DFT results

| formula | symmetry | case | functional | remark | result |
|---|---|---|---|---|---|
| HfZrO4 (HZO) | No. 7 | Fe-for-Hf substitution, polar orthorhombic phase, Hf and Zr in alternate (001) planes, charge 0, spin 3, about C1 symmetry, nucleus: O with 1 Fe at 2.09 Å, 1 Hf at 2.31 Å and 1 Zr at 2.32 Å, 2.09 Å from the atom with the most spin | r2SCAN on HSE06 geometries | a lower, rearranged state exists; in a test radical the isotropic part was over 25% off the all-electron value | Fermi contact hyperfine coupling a_iso of ¹⁷O -23.7 MHz; anisotropic ¹⁷O hyperfine coupling constant b (A∥ = a + 2b) -17.4 MHz |
| polar orthorhombic (Pca21) Hf0.5Zr0.5O2 with Dy on 6.25% of the cation sites and compensating vacancies on 1.56% of the O sites | - | zero stress, single Hf15Zr15Dy2O63 SQS, single domain, axis 1 ∥ long axis, axis 3 ∥ P (fluorite reference) | PBEsol | not checked against measurements | piezoelectric tensor component d33 -2.3 pm/V; piezoelectric tensor component d31 -1.6 pm/V; piezoelectric tensor component d32 -2.7 pm/V; piezoelectric tensor component d15 -2.5 pm/V; piezoelectric tensor component d24 8.6 pm/V; film piezoelectric modulus d33,f under substrate clamping, along c -3.74 pm/V |
| amorphous Al2O3 with 7.2 OH per nm² | - | reaction Mo(cht)(CO)3 → Mo(cht)(CO)2* + CO (Mo(cht)(CO)3 = tricarbonyl(cycloheptatriene)molybdenum) at a full inhibitor layer of acetylacetone (enol) (bound by Hacac + OH* → C5H7O2* + H2O; 3.6 per nm²), less one molecule per cell,, 1.11 nm² cell | ωB97M-V//r2SCAN+rVV10 | not checked against measurements; a lower path may exist; an unconfirmed saddle; one patch of a glass that a learned potential made; the slab has a lower form | transition-state energy relative to the separated reactants 1.72 eV; surface reaction barrier starting from the adsorbed state 2.52 eV; ETS(inhibited) − ETS(uninhibited), each at its best site 1.54 eV |
| 4H-SiC:N (P63mc, 1.56% of C sites, [N] = 7.6×10²⁰ cm⁻³) | - | neutral impurity under periodic boundary conditions, cubic-like (k) site surrounded by 4 Si, site-symmetry group 3m, cell held at the undoped r2SCAN lattice, without spin-orbit coupling | TASK on r2SCAN geometries | the same calculation in HSE06 missed its lab check; another form is close in energy, and other methods may prefer it | conductivity effective mass along c (pristine host, rigid-band model, same electron density) 0.497 m_0; optical effective mass perpendicular to the c axis (undoped host, rigid bands, same electron concentration) 0.373 m_0 |
| a-SiCN:H (39 at.% H, Si36N22C28H54) | - | reaction Si-C + HF → Si-F + H-C of one molecule with one Si-C bond, attack at the Si of one SiN2C2 unit, 1.92 Å bond picked for low saddle-point energy, leaving C attached to 1 H and 3 Si at 93°, 102° and 146° to this bond | rev-vdW-DF2 on r2SCAN+rVV10 geometries | not checked against measurements; the glass is a bond-switching model | E(pre-reaction complex) − E(empty glass) − E(free molecule) -0.32 eV |
| amorphous indium gallium zinc oxide with an atomic ratio of In:Ga:Zn = 1:3:6 | - | Zn atom (neighbours O at 1.95, 2.00, 2.05 and 2.29 Å; nearest metal Ga at 2.75 Å; 1.85 Å from the defect) at an O vacancy (charge +1; the missing O was bonded to 1 Ga and 3 Zn; nearest metals Ga at 1.8 Å, Zn at 1.9 Å, Zn at 2.1 Å, Zn at 2.6 Å and Ga at 3.1 Å) | LAK on r2SCAN geometries | a learned potential made the glass; this form is never the stable one in HSE06 | site-projected s spin magnetisation (PAW sphere) 0.052 electrons; α minus β p-electron population in the atom's PAW sphere 0.046 electrons; d-orbital spin population in the atom's PAW sphere 0.005 electrons |
| Cu adatom on a freestanding 1T-phase HfS2 monolayer | - | - | HSE06 | depends on the cell's size; not checked against measurements | binding energy of the free neutral atom to the sheet (positive if bound) 2.00 eV |
| an adlayer of Me-amd on Ni(111) | - | 0.85 nm² cell, Me-amd: N,N'-dimethylacetamidinate | RPBE//rev-vdW-DF2 | not checked against measurements | coverage-dependent average formation energy per adsorbate, θ = 1.2 nm⁻², relative to CH4, NH3 and H2 in the gas phase 5.42 eV; coverage-dependent average formation energy per adsorbate, θ = 2.4 nm⁻², relative to CH4, NH3 and H2 in the gas phase 5.61 eV; coverage-dependent average formation energy per adsorbate, θ = 3.5 nm⁻², relative to CH4, NH3 and H2 in the gas phase 6.19 eV |
| Ti(CH3CH(CH3)O)4(NH2) adsorbed on N/Ti-terminated TiN(100) | - | - | rev-vdW-DF2 | this method missed its lab check | formation energy with Ti(s), CH4(g), H2O(g), NH3(g) and H2(g) as reference species -0.41 eV |
| BuSH adsorbed on Mo(110), with half a layer of O in threefold hollows (2×1) | - | intact molecule, surface coverage 0.89 nm^-2 | rev-vdW-DF2 | at best metastable, as a reacted form is lower in r2SCAN+rVV10 | shortest adsorbate–surface S–Mo distance 2.60 angstrom |
| amorphous In-Ga-Zn oxide (In:Ga:Zn = 3:2:1) | - | Ga atom (bonded to 5 O at 1.85 to 2.07 Å), defect-free, quenched sample 2 | LAK on r2SCAN geometries | such values missed their lab check; a learned potential made the glass | ⁷¹Ga C_Q 11.3 MHz |
| cubic diamond (carbon) | - | complex of a native C interstitial and a native C interstitial, charge +1, spin 1/2, about C2h symmetry, nucleus: C with 4 C at 1.55 to 1.65 Å, 2.4 Å from the atom with the most spin, mean of 2 alike | HSE06 | - | isotropic HFCC for ¹³C 40.1 MHz; b(¹³C) (where A∥ = a + 2b) 1.40 MHz; local spin population from Voronoi analysis 0.015 electrons; l = 0 projected spin population in the atom's PAW sphere 0.005 electrons; net p-electron spin within the atom's projector augmented-wave sphere 0.004 electrons |
| a shorted capacitor of polar (Pca21) Hf0.5Zr0.5O2 (001) between Ti-ended TiN(111) electrodes | - | 8 cation planes thick, ordered alloy, rock-salt TiN strained to fit the film, abrupt single-domain model, polarization counted from cubic fluorite, polarized from bottom to top, with one O vacancy between cation planes 4 and 5 from the bottom, on a site that is fourfold in the bulk, one per 79 Å², neutral cell, planes counted from the interface that the polarization points away from | r2SCAN+rVV10 | not checked against measurements; the film became distorted at an interface | average cation charge from Bader analysis in cation layer 1 2.19 e; average cation charge from Bader analysis in cation layer 2 2.67 e; average cation charge from Bader analysis in cation layer 3 2.67 e; average cation charge from Bader analysis in cation layer 4 2.54 e; average cation charge from Bader analysis in cation layer 5 2.59 e; average cation charge from Bader analysis in cation layer 6 2.63 e |
| CaAl2 | No. 227 | Al-rich by 0.2 at.% | RPBE + transition-state theory with r2SCAN vibrations | the same calculation in r2SCAN missed its lab check on diffusion in compounds; a lower path may exist | activation energy for net-transport (not tracer) diffusion of Ca at 300 °C 1.14 eV; lg D of Ca at 100 °C, mass-transport diffusivity rather than tracer diffusivity, D in cm² s⁻¹ -19.6; lg D of Ca at 300 °C, mass-transport diffusivity rather than tracer diffusivity, D in cm² s⁻¹ -14.2; lg D of Ca at 400 °C, mass-transport diffusivity rather than tracer diffusivity, D in cm² s⁻¹ -12.7 |
| amorphous InGaZnO4 generated with a cooling rate of 270 K/ps | - | O atom (neighbours Zn at 1.98 Å (which has 4 O), Zn at 1.99 Å (5 O), In at 2.04 Å (4 O), Zn at 2.18 Å (4 O); 3.21 Å from the defect) at an O vacancy (charge +2; the missing O was bonded to 2 In and 1 Ga; nearest metals Ga at 1.9 Å, In at 2.4 Å, In at 2.6 Å, Ga at 3.5 Å and Ga at 3.5 Å) | r2SCAN | not checked against measurements; a learned potential made the glass; without the cell's charged background, about 0.2 eV higher per unit of positive charge; with the core hole its sign may differ | O 1s XPS binding energy shift (initial-state approximation) referenced to the mean of all O sites in the defect-free film 0.25 eV; initial-state O 1s core-level shift (CLS) from the same atom's binding energy in the pristine structure 1.04 eV |
| isolated neutral S–Zr atom pair | - | state: lowest found, energy reference: free atoms | scalar-relativistic r2SCAN | not checked against measurements | pair interaction energy at an interatomic distance of 0.2 Å 11604.3 eV; pair interaction energy at an interatomic distance of 0.25 Å 7102.0 eV; pair interaction energy at an interatomic distance of 0.3 Å 4642.4 eV; pair interaction energy at an interatomic distance of 0.35 Å 3217.7 eV; pair interaction energy at an interatomic distance of 0.4 Å 2321.0 eV; pair interaction energy at an interatomic distance of 0.45 Å 1668.0 eV |